{"compound": "BeZn2Te3", "system": "(100) film, about 8 Å thick ({110} on the underlying cubic axes), with S for the outermost Te", "method": "PBEsol", "ionisation energy [eV]": 5.5}
{"compound": "La3AgO6", "space_group": "P2/m", "system": "(1 1 0) slab, 6.4 Å thick", "method": "HSE06", "ionisation energy [eV]": 6.3}
{"compound": "Be2SeTe", "space_group": "I-42d", "system": "(1 1 0) slab, 5.7 Å thick", "method": "HSE03", "ionisation energy [eV]": 6.1}
{"compound": "Ga4AlAsSb4", "space_group": "Cm", "system": "(010) surface, 6.4 Å film", "method": "r2SCAN", "ionisation energy [eV]": 5.0}
{"compound": "BaMnF4 (barium manganese fluoride)", "space_group": "Cmc2_1", "system": "(0 1 0) slab, 7.5 Å thick", "method": "r²SCAN+rVV10", "remark": "not the ground state", "ionisation energy [eV]": 4.5}
{"compound": "RbNaPb2As2", "space_group": "P3m1", "system": "(11-20) slab, 10.7 Å thick", "method": "HISS", "ionisation energy [eV]": 3.8}
{"compound": "Cd2SeTe", "space_group": "Pmn2_1", "system": "(1 0 0) slab, 4.5 Å thick", "method": "r²SCAN+rVV10", "ionisation energy [eV]": 5.8}
{"compound": "Hf3Zr2S4Se6", "space_group": "Cm", "system": "2D sheet, thickness 1 layer", "method": "rVV10", "ionisation energy [eV]": 5.9}
{"compound": "Hf2ZrSnS8", "space_group": "Pm", "system": "sheet, 1 layer", "method": "HSE06+D3(BJ)", "ionisation energy [eV]": 7.2}
{"compound": "TlCdSb", "system": "(010) surface slab, ~10 Å thick, outermost Tl replaced by In", "method": "r2SCAN", "ionisation energy [eV]": 4.2}
{"compound": "Sb2S3", "space_group": "P21/c", "system": "sheet, 4 layers", "method": "rVV10", "ionisation energy [eV]": 5.7}
{"compound": "LiTlZnSe2", "space_group": "C2/m", "system": "(0 1 0) slab, 6.2 Å thick", "method": "HSE06", "ionisation energy [eV]": 5.5}
{"compound": "SrMg2O3", "space_group": "Immm", "system": "(1 0 0) slab, 5.0 Å thick", "method": "HISS+SOC", "ionisation energy [eV]": 5.4}
{"compound": "ZnTe (zinc telluride)", "space_group": "P4_2/mnm", "system": "(1 0 0) slab, 7.4 Å thick", "method": "HSE06", "ionisation energy [eV]": 5.7, "measured": "ZnTe (phase not stated): ionisation energy 5.76 eV (photothreshold)"}
{"compound": "SrZnBiH", "space_group": "P3m1", "system": "(11-20) slab, 11.2 Å thick", "method": "HSE06", "ionisation energy [eV]": 4.5}
{"compound": "InGa3N2As2", "space_group": "R3m", "system": "(11-20) slab, 9.1 Å thick", "method": "HSE12s+SOC", "ionisation energy [eV]": 4.8}